At the HSE06+D3 level, Sb2ScBiSe3Te3 [Pm] shows an excess enthalpy over a mechanical mixture of R3m Sb2Sc2Se3Te3 and R3m Sb2Bi2Se3Te3 of -8.333 meV atom⁻¹.